First-principles data

HSE06+D3(BJ) gives anorpiment (diarsenic trisulfide) [No. 2] a theoretical widest gap near the Fermi level of 2.645 eV and a theoretical gap between filled and empty levels of 2.645 eV. Experiment gives As2S3 (phase not stated) a band gap of 2.5 eV (single crystal, indirect, optical absorption).